| formula | case | theory | remark | quadrupole coupling C_Q of ⁶⁷Zn [MHz] |
|---|---|---|---|---|
| amorphous Ga-Zn-O with Ga:Zn = 1:5 | Zn atom (bonded to 4 O at 1.93 to 2.12 Å) (the higher in coupling of 2 such), no defects, quench #5 | HSE06 on r2SCAN geometries | such values missed their lab check; a learned potential made the glass | 27.9 |